{"formula": "amorphous In-Zn-O with In:Zn = 5:1", "case": "O atom (bonded to 4 In; 3.91 Å from the defect) at an O vacancy holding two H (charge 0; as two H on metals; the missing O was bonded to 3 In; nearest metals In at 1.8 Å, In at 2.2 Å, In at 2.3 Å, In at 3.1 Å and In at 3.3 Å)", "xc": "r2SCAN", "remark": "not checked against measurements; a learned potential made the glass; includes a lasting rearrangement of the glass; with the core hole its sign may differ", "O 1s XPS binding energy shift (initial-state approximation) referenced to the mean of all O sites in the defect-free film [eV]": 0.20, "O 1s BE shift (initial state only, same atom, defective minus pristine) [eV]": 0.01}
{"formula": "amorphous In-Ga-Zn oxide (In:Ga:Zn = 2:3:1)", "case": "O atom (bonded to 2 In, 1 Ga and 1 Zn; 2.82 Å from the defect) at an O vacancy holding one H (charge +1; as H on metal; the missing O was bonded to 2 In and 2 Ga; nearest metals In at 2.1 Å, Ga at 2.2 Å, Ga at 2.4 Å, In at 2.5 Å and Zn at 2.9 Å)", "xc": "r2SCAN", "remark": "not checked against measurements; a learned potential made the glass; without the cell's charged background, about 0.2 eV higher per unit of positive charge; with the core hole its sign may differ", "O 1s XPS binding energy shift (initial-state approximation) referenced to the mean of all O sites in the defect-free film [eV]": 0.01, "O 1s BE shift (initial state only, same atom, defective minus pristine) [eV]": 0.11}
{"formula": "a-In–Ga–Zn–O with cation ratio In:Ga:Zn = 10:1:1", "case": "O atom (bonded to 4 In; 3.26 Å from the defect) at interstitial H (charge -1; as H on metal; nearest metals In at 1.8 Å, Zn at 2.7 Å, In at 2.9 Å, In at 3.3 Å and Ga at 3.3 Å)", "xc": "r2SCAN", "remark": "not checked against measurements; a learned potential made the glass; the structure isn't a minimum in HSE06; usually not the lowest form at this charge; without the cell's charged background, about 0.2 eV higher per unit of positive charge; with the core hole its sign may differ", "O 1s XPS binding energy shift (initial-state approximation) referenced to the mean of all O sites in the defect-free film [eV]": 0.12, "O 1s BE shift (initial state only, same atom, defective minus pristine) [eV]": 0.02}
{"formula": "amorphous In-Ga-O with In:Ga = 1:2", "case": "O atom (bonded to 2 In and 1 Ga; 3.77 Å from the defect) at an O vacancy (charge 0; the missing O was bonded to 2 In and 1 Ga; nearest metals In at 1.8 Å, Ga at 1.8 Å, In at 2.5 Å, Ga at 3.6 Å and Ga at 3.6 Å)", "xc": "r2SCAN", "remark": "not checked against measurements; a learned potential made the glass; with the core hole its sign may differ", "O 1s XPS binding energy shift (initial-state approximation) referenced to the mean of all O sites in the defect-free film [eV]": -0.04, "O 1s BE shift (initial state only, same atom, defective minus pristine) [eV]": 0.20}